First-principles data

crystal; symmetry; functional; remark; energy relative to the R3c structure [meV/atom]
ilmenite sodium niobate; -; WC; doubtful: it includes the strain energy of another functional's geometry; 1.76
LiTaO3; Pnma; DFT (LDA); doubtful: it includes the strain energy of another functional's geometry; 107.3
LiNbO3; P4/mbm; SevenNet-l3i5 (machine-learned potential); -; 106.4